First-principles data

Calculations on an isolated sheet of Bi2Br3I3 (uniaxial strain of +2.4% in the sheet plane, transverse to the shortest primitive vector) with HSE06@PBE (remark: doubtful) yield a VBM depth below vacuum of 7.31 eV.